| formula | symmetry | method | result |
|---|---|---|---|
| rock salt ZrN | - | PBEsol | min. optical phonon freq. (Γ point) 501 cm⁻¹; highest Γ-point phonon frequency without LO–TO splitting 501 cm⁻¹ |
| Y3LiSiSe6S | P21 | r²SCAN+rVV10 | min. optical phonon freq. (Γ point) 49 cm⁻¹; wavenumber of the highest vibrational mode at the Brillouin zone center with TO–LO splitting 502 cm⁻¹; mean infrared-active phonon frequency 113 cm⁻¹ |
| ScPS4 | P-1 | r²SCAN+D4 | min. optical phonon freq. (Γ point) 96 cm⁻¹; wavenumber of the highest vibrational mode at the Brillouin zone center with TO–LO splitting 630 cm⁻¹ |
| HgTlF2 | C2/m | r²SCAN+rVV10 | min. optical phonon freq. (Γ point) 27 cm⁻¹; wavenumber of the highest vibrational mode at the Brillouin zone center with TO–LO splitting 397 cm⁻¹ |
| Bi2SrS4 | R-3m | r²SCAN+rVV10 | min. optical phonon freq. (Γ point) 30 cm⁻¹; wavenumber of the highest vibrational mode at the Brillouin zone center with TO–LO splitting 292 cm⁻¹; mean infrared-active phonon frequency 77 cm⁻¹ |
| orthorhombic Sb2O3 | Pccn | r²SCAN+rVV10 | min. optical phonon freq. (Γ point) 5 cm⁻¹; wavenumber of the highest vibrational mode at the Brillouin zone center with TO–LO splitting 708 cm⁻¹ |
| WO3 | P4/nmm | r²SCAN+rVV10 | min. optical phonon freq. (Γ point) -165 cm⁻¹; wavenumber of the highest vibrational mode at the Brillouin zone center with TO–LO splitting 1063 cm⁻¹ |
| Li2AlCl5 | P21 | r²SCAN+rVV10 | min. optical phonon freq. (Γ point) 49 cm⁻¹; wavenumber of the highest vibrational mode at the Brillouin zone center with TO–LO splitting 547 cm⁻¹ |
| Cd2Cl3 | C2/m | r²SCAN+rVV10 | min. optical phonon freq. (Γ point) 33 cm⁻¹; wavenumber of the highest vibrational mode at the Brillouin zone center with TO–LO splitting 252 cm⁻¹ |
| beta-AlLiSiO4 | P6422 | r²SCAN+rVV10 | min. optical phonon freq. (Γ point) -34 cm⁻¹; wavenumber of the highest vibrational mode at the Brillouin zone center with TO–LO splitting 1139 cm⁻¹ |
| CsGaSe3 | P21/c | r²SCAN+rVV10 | min. optical phonon freq. (Γ point) 25 cm⁻¹; wavenumber of the highest vibrational mode at the Brillouin zone center with TO–LO splitting 278 cm⁻¹ |
| LiGeSbTe3 | R3m | r²SCAN+rVV10 | min. optical phonon freq. (Γ point) 27 cm⁻¹; wavenumber of the highest vibrational mode at the Brillouin zone center with TO–LO splitting 353 cm⁻¹ |